First-principles data

formula & space group & case & functional & remark & result \\
\hline
α-quartz SiO$_{2}$ & P3$_{2}$21 & substitutional As impurity at the Si site paired with a substitutional N impurity at the O site, charge -1, spin 1/2, about C1 symmetry, nucleus: O with 1 Si at 1.60 Å and 1 As at 1.95 Å, 1.95 Å from the atom with the most spin & PBEsol on HSE06 geometries & this charge is never the stable one; the sign means little, as η is near 1 & quadrupolar coupling constant χ of oxygen-17 -4.38 MHz \\
o-HfO$_{2}$ & Pca2$_{1}$ & native O interstitial, charge -1, spin 1/2, about C1 symmetry, nucleus: O with 1 O at 2.00 Å and 4 Hf at 2.07 to 2.88 Å, part of the defect and with the most spin & r²SCAN on HSE06 geometries & this charge is never the stable one; the electron may be partly the host's own & quadrupolar coupling constant χ of oxygen-17 -7.66 MHz; net unpaired spin inside the atomic Voronoi polyhedron 0.522 electrons \\